{"formula": "reaction TaCp(CO)4(g) + 5/2 SiH2Cl2(g) → TaSi2(s) + 1/2 SiCl2(g) + 5/2 C2H2(g) + 4 CO(g) + 1/2 H2(g) + 4 HCl(g)", "xc": "ωB97M(2) with measured sublimation enthalpies and rev-vdW-DF2's formation energy of the solid", "remark": "the same calculation in ωB97M-V missed its lab check", "ΔH_rxn(298 K) [eV]": 9.78}
{"formula": "the reaction Ti(C6H6)2(g) + Al(CH3)3(g) + 39/2 H2(g) → TiAl(s) + 15 CH4(g)", "xc": "ωB97M(2) with measured sublimation enthalpies and rev-vdW-DF2's formation energy of the solid", "remark": "the same calculation in ωB97M-V missed its lab check", "ΔH_rxn(298 K) [eV]": -14.15}
{"formula": "the reaction TiI4(g) + 10/3 SiH3CH3(g) → TiSi2(s) + 4/3 SiI3CH3(g) + 4 H2(g) + 2 CH4(g)", "xc": "CCSD(T) with measured sublimation enthalpies and rev-vdW-DF2's formation energy of the solid", "ΔH_rxn(298 K) [eV]": -1.49}
{"formula": "reaction Ni(tmeda)Cl2(g) + 5/2 SiH3N(CH3)2(g) → NiSi2(s) + tmeda(g) + 1/2 SiCl4(g) + 5/2 CH3NCH2(g) + 5 H2(g)", "case": "tmeda: tetramethylethylenediamine", "xc": "ωB97M-V with measured sublimation enthalpies and rev-vdW-DF2's formation energy of the solid", "remark": "this method missed its lab check", "ΔH_rxn(298 K) [eV]": 1.76}
{"formula": "formation of solid rhodium from Rh(CH2CHCH2)(CO)2(g) and 4 O2(g) with release of 5 CO2(g) and 5/2 H2(g)", "xc": "CCSD(T) with measured sublimation enthalpies", "ΔH_rxn(298 K) [eV]": -18.35}
{"formula": "overall reaction RuO4(g) + 8 N2H4(g) → Ru(s) + 12 H2(g) + 8 N2(g) + 4 H2O(g)", "xc": "CCSD(T) with measured sublimation enthalpies", "ΔH_rxn(298 K) [eV]": -15.90}
{"formula": "the reaction 2 Ni(acac)2(g) + 1/2 Si2Cl6(g) + 7/2 H2(g) → Ni2Si(s) + 4 CH3C(O)CHCCH2(g) + 3 HCl(g) + 4 H2O(g)", "case": "acac: acetylacetonate", "xc": "ωB97M-V with measured sublimation enthalpies and rev-vdW-DF2's formation energy of the solid", "remark": "this method missed its lab check", "ΔH_rxn(298 K) [eV]": 6.36}
{"formula": "the reaction Mo((CH3)3CN)2(N(CH3)2)2(g) + 16/3 O3(g) → Mo(s) + 12 CO(g) + 15 H2(g) + 4 NO(g)", "xc": "ωB97M(2) with measured sublimation enthalpies", "remark": "the same calculation in ωB97M-V missed its lab check", "ΔH_rxn(298 K) [eV]": -17.77}
{"formula": "the reaction Mo((CH3)3CN)2(N(CH3)2)2(g) + Si2H6(g) → MoSi2(s) + (CH3)3CNH2(g) + CH3C(CH2)CH3(g) + 2 CH3NCH2(g) + 2 H2(g) + NH3(g)", "xc": "ωB97M-V with measured sublimation enthalpies and rev-vdW-DF2's formation energy of the solid", "remark": "this method missed its lab check", "ΔH_rxn(298 K) [eV]": -2.05}
{"formula": "reaction Ir(MeCp)(cod)(g) + 9/2 chd(g) → Ir(s) + 9/2 C6H6(g) + 7 C2H4(g)", "case": "chd: 1,3-cyclohexadiene, cod: 1,5-cyclooctadiene", "xc": "ωB97M-V with measured sublimation enthalpies", "remark": "this method missed its lab check", "ΔH_rxn(298 K) [eV]": 0.81}
{"formula": "reaction Ti(CH3CH(CH3)O)4(g) + 9/4 [Al(CH3)2Cl]2(g) → Al3Ti(s) + 3/2 AlCl3(g) + 4 CH3C(CH3)O(g) + 3 CH3CCH(g) + 19/2 H2(g)", "xc": "ωB97M(2) with measured sublimation enthalpies and rev-vdW-DF2's formation energy of the solid", "remark": "the same calculation in ωB97M-V missed its lab check", "ΔH_rxn(298 K) [eV]": 16.66}
{"formula": "reaction Ni(CH2CHCH2)Cp(g) + 1/2 Si2H6(g) → NiSi(s) + 8/5 CpH(g) + 17/10 H2(g)", "xc": "ωB97M(2) with measured sublimation enthalpies and rev-vdW-DF2's formation energy of the solid", "remark": "the same calculation in ωB97M-V missed its lab check", "ΔH_rxn(298 K) [eV]": -0.20}
{"formula": "reaction 3 Ir(acac)(CO)2(g) + 5 SiH3N(CH3)2(g) → Ir3Si5(s) + 3 CH3C(O)CHCCH2(g) + 2 CH3NCH2(g) + 3 HCN(g) + 9 CO(g) + 35/2 H2(g)", "case": "acac: acetylacetonate", "xc": "ωB97M-V with measured sublimation enthalpies and rev-vdW-DF2's formation energy of the solid", "remark": "this method missed its lab check", "ΔH_rxn(298 K) [eV]": 14.34}